First-principles data

elementary step MoF5* → MoF4* + F* on Zn-covered Mo(110) with 14.3 preadsorbed Zn atoms per nm², A = 1.12 nm²
functional: harmonic transition-state theory on rev-vdW-DF2
remark: this method missed its lab check on clean surfaces' barriers; the barrier may be too high, as the path starts above the reactants' lowest state; may be too fast, as any rise to the separated fragments isn't counted
log10 of the forward rate constant in s⁻¹ (200 °C): 10.5
log10 of the forward rate constant in s⁻¹ (300 °C): 11.0
log10 of the forward rate constant in s⁻¹ (400 °C): 11.4
log10 of the reaction probability per collision from the gas (300 °C): 0.0

loss of one H atom from adsorbed H2O to the Ru(0001) surface, leaving OH* and H*, at a CH3 precoverage of 6.9 per nm², A = 1.02 nm²
functional: harmonic transition-state theory on RPBE//rev-vdW-DF2
remark: the reactant is unbound in this method, so this means little
log10 of the forward rate constant in s⁻¹ (200 °C): 7.7
log10 of the forward rate constant in s⁻¹ (300 °C): 8.5
log10 of the forward rate constant in s⁻¹ (400 °C): 9.1

CHCCCHCO* dissociation into CHCCCH* and CO* on Rh(100)
functional: harmonic transition-state theory on optB88-vdW//rev-vdW-DF2
remark: the same calculation in rev-vdW-DF2 missed its lab check on barriers
log10 of the forward rate constant in s⁻¹ (200 °C): 8.0
log10 of the forward rate constant in s⁻¹ (300 °C): 9.1
log10 of the forward rate constant in s⁻¹ (400 °C): 9.8
log10 of the backward rate constant in s⁻¹ (300 °C, per site at unit coverages): 0.0

cyclo[C(CH2CH3)(O)CHCHCHCH]* → EtCp* + O* on Ir(100)
functional: harmonic transition-state theory on rev-vdW-DF2
remark: this method missed its lab check on barriers
log10 of the forward rate constant in s⁻¹ (200 °C): 7.6
log10 of the forward rate constant in s⁻¹ (300 °C): 8.6
log10 of the forward rate constant in s⁻¹ (400 °C): 9.3
log10 of the backward rate constant in s⁻¹ (300 °C, per site at unit coverages): 0.9

the reaction CH3CH(CH3)NH* → CH3CH(CH3)N* + H* on Al/Cu-terminated θ-CuAl2(101)
functional: harmonic transition-state theory on rev-vdW-DF2
remark: this method missed its lab check on barriers
log10 of the forward rate constant in s⁻¹ (200 °C): 0.6
log10 of the forward rate constant in s⁻¹ (300 °C): 2.8
log10 of the forward rate constant in s⁻¹ (400 °C): 4.3
log10 of the backward rate constant in s⁻¹ (300 °C, per site at unit coverages): 1.5